crystal, system, method, remark, C 1s XPS peak position on a binding-energy scale zeroed at the adsorbate-free surface's vacuum level and calibrated with one measured line [eV]
α-cristobalite SiO₂(101) surface with 4.9 single silanol groups per nm², "C atom (in C2H8NSi; bonded to 3 H and C) of the adsorbed product of the step O-SiH2(NEt2)* → O-SiH2(NHEt)* + CH2=CH2 (earlier: SiH2(NEt2)2 binds at O-H and loses NEt2 as HNEt2), θ = 0.61 nm⁻²", HSE06 ΔSCF on r²SCAN+rVV10 geometries, "its lab check passed, but had no case like this; the product may have lower forms", 290.50